First-principles data

P21/c Hf0.5Zr0.5O2 with 6.25% of the cations replaced by Sc, charge-balanced by O vacancies at 1.56% site concentration, clamped to the polar phase's (001) plane at -1% biaxial strain, in its own lowest orientation, one quasi-random Hf15Zr15Sc2O63 cell | r2SCAN+rVV10 | mean Bader net atomic charge on scandium: 2.11 e | mean Bader net atomic charge on hafnium: 2.71 e | mean Bader net atomic charge on zirconium: 2.68 e | mean Bader net atomic charge on oxygen: -1.35 e
pristine α-Al2O3(0001), C atom (bonded to H, 2 C and Ru; one of 10 alike) of intact adsorbed RuCp2, coverage 0.73 per nm² | HSE06 ΔSCF on r2SCAN+rVV10 geometries (remark: its lab check passed, but had no case like this) | carbon 1s ionisation energy referred to the adsorbate-free surface's vacuum level after calibration against a single measured line: 290.40 eV
ScNi [Pm-3m], r2SCAN structure | DFT (PBEsol) | ballistic conductance per unit area across the (001) plane: 0.928 ×10¹⁵ S/m² | ballistic conductance per unit area across the (110) plane: 1.04 ×10¹⁵ S/m² | ballistic conductance per unit area across the (111) plane: 1.09 ×10¹⁵ S/m²
amorphous In-Ga-Zn oxide (In:Ga:Zn = 2:1:2), Zn atom (bonded to 5 O; to 4 O without the defect; 3.27 Å from the defect) at an O vacancy holding one H (charge -1; as H on metal; the missing O was bonded to 1 In, 1 Ga and 2 Zn; nearest metals Ga at 1.5 Å, In at 1.9 Å, Zn at 2.2 Å, In at 3.0 Å and In at 3.6 Å) | r2SCAN meta-GGA (remark: not checked against measurements; a learned potential made the glass; metals trap two of the electrons, and in HSE06 such forms are almost never as stable as charge +1; without the cell's charged background, about 0.2 eV higher per unit of positive charge; with the core hole its sign may differ) | initial-state ΔBE(Zn 1s) vs. the Zn mean in the defect-free film: 0.08 eV | initial-state zinc 1s core-electron binding energy minus that of the same atom without the defect: -0.21 eV
the reaction Mo(C6H6)2* → Mo(cyclo[CCHCHCHCHCH])(C6H6)* + H* on Mo(110) precovered with 4.6 H per nm², 1.75 nm² cell | harmonic transition-state theory on r2SCAN+rVV10//rev-vdW-DF2 (remark: the same calculation in rev-vdW-DF2 missed its lab check on clean surfaces' barriers; may be too fast, as any rise to the separated fragments isn't counted) | base-10 logarithm of the forward reaction rate constant in s⁻¹ at 200 °C: 6.2 | base-10 logarithm of the forward reaction rate constant in s⁻¹ at 300 °C: 7.4 | base-10 logarithm of the forward reaction rate constant in s⁻¹ at 400 °C: 8.2
gas-phase dissociation Se(NEtMe)(OH)⁺ → Se(OH)⁺ + NEtMe | ωB97M-V//ωB97X-D3(BJ) (remark: not checked against measurements; the ion is at best metastable) | reaction energy for dissociation at 0 K: 3.64 eV
monoclinic ZrO2, space group P21/c, with Te substituted on 6.25% of the cation sublattice, stress-free, one quasi-random Zr30Te2O64 cell | r2SCAN+rVV10 | one third of the trace of the static dielectric tensor at fixed strain: 20.7 | minimum principal static dielectric constant (clamped, constant strain): 17.3 | median principal value of the static relative permittivity tensor, constant strain: 22.0 | maximum principal value of the clamped static dielectric tensor (constant strain): 22.6
the reaction CH3N(C)CH2CCH2* + O* → CH3N(C)CH2CCH* + OH* on Ni(111) | r2SCAN+rVV10//rev-vdW-DF2 (remark: the same calculation in rev-vdW-DF2 missed its lab check) | activation barrier with respect to the separately adsorbed reactants: 0.88 eV
gaseous Ru(CO)3(thf)⁻, doublet, anion of: tricarbonyl(tetrahydrofuran)ruthenium | ωB97X-D3(BJ) | max. bond angle C-Ru-O: 115 degrees
gas-phase dissociation HMe-amd → CH3NHCNCH3 + CH3, parent molecule: N,N'-dimethylacetamidine | CCSD(T)//ωB97X-D3(BJ) (remark: not checked against measurements) | bond dissociation energy at 0 K: 3.80 eV
Si replacing Ni at the coincidence heterointerface of NiAl(110) and the Ta-terminated (0001) face of WC-prototype TaN, one solute atom per 1.51 nm², matched at 13:20 surface cells, rotated by 16.1°, TaN strained by 1.5% and -0.6% | RPBE (remark: the same calculation in r2SCAN missed its lab check; an idealized interface, with no sites tried inside the TaN; the conductor would break within itself first) | Rice-Wang strengthening energy per solute atom (positive = strengthening, negative = embrittling), solute remaining on the NiAl surface: 0.10 eV
cubic BN, vanadium replacing B, in its lowest form at each charge | r2SCAN meta-GGA (remark: not checked against measurements) | lowest principal value of the force dipole tensor at defect charge q = +1, Fermi level at the top of the valence band (positive when it dilates the crystal): 23.8 eV | middle eigenvalue of the elastic dipole tensor, charge state +1, E_F at the valence band maximum (positive for lattice expansion): 23.8 eV | largest eigenvalue of the defect force-dipole tensor at charge +1, with the Fermi level at the valence band edge (positive when the defect expands the lattice): 28.2 eV
amorphous Ga-Zn-O with Ga:Zn = 1:2, Zn atom (bonded to 4 O; 3.37 Å from the defect) at interstitial H (charge -1; as H on metal; nearest metals Zn at 1.7 Å, Zn at 1.7 Å, Zn at 2.6 Å, Ga at 2.6 Å and Zn at 3.4 Å) | HSE06 on r2SCAN geometries (remark: such values missed their lab check; a learned potential made the glass; usually not the lowest form at this charge) | electric quadrupole interaction constant C_Q(⁶⁷Zn): 27.0 MHz
the gas-phase ion-pair formation e⁻ + SiF2ClBr → SiF2Br⁺ + Cl⁻ + e⁻ | CCSD(T)//ωB97X-D3(BJ) (remark: not checked against measurements) | thermochemical threshold E_th(0 K): 9.70 eV
Cu(111) (clean surface), reaction AlMe2(OiPr) → C5H12AlO* + H* (by C-H scission; AlMe2(OiPr) = isopropoxodimethylaluminium), 0.88 nm² cell | rev-vdW-DF2//r2SCAN+rVV10 (remark: not checked against measurements) | energy of the adsorbed products relative to the separated reactants: -0.57 eV
W(110) (clean surface), reaction MoCl5 → MoCl4* + Cl* at a full inhibitor layer of pentanenitrile (bound by BuCN → C5H8N* + ½ H2; 2.7 per nm²), 1.48 nm² cell | rev-vdW-DF2//r2SCAN+rVV10 (remark: not checked against measurements; an unconfirmed saddle; the inhibitors move aside, over an unknown barrier) | transition-state level, with the zero of energy at the separated reactants: -1.40 eV | energy barrier with respect to the adsorbed state: 0.14 eV | ΔE‡ shift of the TS level by the inhibitor (inhibited − uninhibited, best site on each): 4.73 eV
indium gallium zinc oxide InGaZnO4 [No. 10], Mg-vacancy pair (MgZn–VGa), Ga and Zn ordered in rows, charge -3, atom: O with 1 Ga at 1.79 Å, 1 Zn at 1.88 Å and 1 Mg at 1.99 Å, 2.0 Å from the defect | r2SCAN meta-GGA | QTAIM atomic charge of O in the ground state: -1.33 e | Bader charge difference Δq of O (defective minus pristine crystal): -0.03 e
B3 AlAs, interstitial Cr atom (Cr(i)), in the growth that favours it most, with chemical potentials relative to the elements of -0.02 eV for Cr | r2SCAN with HSE06 band edges (remark: a lower state may be missing; not checked against measurements) | E_f(q = +2, E_F = E_VBM): 0.46 eV | E_f(q = +1, E_F = E_VBM): 0.59 eV | E_form (E_F at midgap): 1.64 eV
uncharged 180° domain wall in an NbOI2-type monolayer of NbOCl2, started within a pair of chains, two walls per 2 cells | r2SCAN+rVV10 (remark: not checked against measurements; the wall may be at a saddle, and functionals differ widely) | DW energy E_DW (negative if the striped state is preferred): 1.03 meV/Å | maximum polar displacement within a domain as a fraction of the single-domain value: 0.96
In–As bond cleavage in In(OH)2(H2O)-AsH2 (a cluster model of InAs) by HF2⁻ in aqueous solution, 3 further explicit waters, etchant at 1 mol/L, a path on which the metal first binds the new group | ωB97M-V/SMD//B3LYP-D4 (remark: this method missed its lab check; the change with temperature is unreliable; the metal has fewer neighbors than in many solids, so may react far more easily than its film; the metal may hold too few waters; ωB97M-V's barriers on metals are below measured ones) | effective activation Gibbs energy at 80 °C (maximum rise above the lowest preceding minimum, reactants and off-path minima included): 98.9 kJ mol⁻¹ | log10 of the per-bond transition state theory rate in s⁻¹ at 80 °C in 1 M etchant: -1.8
gaseous WF3 | PBE0-D3(BJ) | spin-state splitting E_BS-doublet − E_quartet: 32.2 kJ mol⁻¹
amorphous oxide with a metal composition of In:Ga:Zn = 1:3:6, O atom (neighbours Ga at 1.90 Å (which has 4 O), Zn at 1.92 Å (4 O), Zn at 2.03 Å (4 O), Zn at 2.09 Å (5 O)), defect-free, quenched sample 3, 1 eV broadening, energy scale calibrated to ZnO's measured peak | r2SCAN with half a core hole (remark: not checked against measurements; a learned potential made the glass) | absolute height of the 1st of 3 peaks in the oxygen K-edge absorption spectrum: 1.04 Mb | O K-edge absorption cross section at the 2nd of 3 peaks: 0.97 Mb | O K-edge XANES intensity at the top of peak 3 of 3 (as a cross section): 0.98 Mb
F-terminated Si(100)-(2×1) (one F per dimer atom), one impact of a neutral 50 eV Ar atom, incident along the normal, on a line that passes 1.31 Å from Si 2.5 Å below the top and 0.63 Å from Si 3.9 Å below the top, slab at 0 K | r2SCAN molecular dynamics (remark: one trajectory, not a mean) | kinetic energy of the remaining atoms at the end of the simulation (560 fs): 5.84 eV | final ΔE_pot (t = 560 fs): 12.29 eV | energy lost to the surrounding solid (modeled as damping) by the end of the simulation at 560 fs: 32.11 eV
amorphous Ga-Zn-O with Ga:Zn = 1:5, O atom (bonded to 1 Ga and 3 Zn; 3.69 Å from the defect) at an O vacancy holding one H (charge +1; as H on metal; the missing O was bonded to 4 Zn; nearest metals Zn at 1.8 Å, Zn at 1.9 Å, Zn at 1.9 Å, Zn at 2.7 Å and Ga at 3.8 Å) | HSE06 on r2SCAN geometries (remark: such values missed their lab check; a learned potential made the glass) | oxygen-17 quadrupolar coupling C_Q: -2.60 MHz